We ran DFT (LDA) on wurtzite AlN co-doped with Zn (8.33% of cation sites) and Ti (8.33% of cation sites) ((0001) film, equibiaxial strain -1%, one SQS realization (Al40Zn4Ti4N48), single polarization domain) (remark: not checked against measurements) and found that its elastic constant C11 is 379 GPa, its elastic constant C12 is 162 GPa, its elastic constant C13 is 125 GPa, its elastic constant C33 is 348 GPa and its elastic constant C44 is 99 GPa. When an O atom (bonded to 3 In at 2.01 to 2.13 Å) in reduced-density amorphous InGaZnO4 (ρ = 4.75 g cm⁻³) (defect-free, melt-quenched sample 6) is calculated with DFT-r2SCAN (remark: such values missed their lab check; a learned potential made the glass), the quadrupole coupling C_Q of ¹⁷O is 4.47 MHz and the field-gradient asymmetry η is 0.64.